DFT results

Formula, Space group, Case, Method, Remark, Result
orthorhombic ordered Mg2Hf0.5Ti0.5O4, P2221, -, hybrid DFT (HSE06), -, calculated band gap 5.35 eV
MgZn3O4, P3m1, -, MACE-MPA-0 (machine-learned potential), -, formation energy -1.87 eV/atom
CaHfFe4, P-6m2, no spin, DFT (r2SCAN), -, density of states within about 0.4 eV of the Fermi level 1.607 states/eV per atom
orthorhombic VNiCu, Imm2, -, PET-OMat-S (machine-learned potential), -, formation energy -0.07 eV/atom
AlB3P4, P-43m, -, DFT (LDA), -, volume 13.4 Å³/atom
hexagonal YFe3GaBi, P-6m2, under uniaxial strain of -1.5% in the [1-100] direction, SevenNet-0 (machine-learned potential), -, volume 17.7 Å³/atom
cubic Rb2PdF6, Fm-3m, "biaxially strained by -3% in the (001) plane, cell otherwise fixed", SevenNet-l3i5 (machine-learned potential), -, "energy relative to the unstrained cell 4.086 meV/atom; mean in-plane stress, positive in tension -1.282 GPa"
trigonal Fe3MnPtNi, P3m1, -, MACE-MPA-0 (machine-learned potential), without LO-TO splitting, highest zone-center phonon frequency 251 cm-1